DFT results

Within DFT-HSE06, the (110) surface of PuIn (P4/mmm) (8.8 Å film) is found to have a N(E) within ~0.2 eV of EF of 0.598 states/eV per atom, a spin polarization near EF of 25.72 % and a largest local magnetic moment (spin contribution) of 5.160 μ_B.